Simulation summary

Compound; Symmetry; Case; Functional; Calculated band gap [eV]
TiPt₄Al; Cmmm, orthorhombic; biaxially strained by +1% in the (001) plane; LAK; 0.00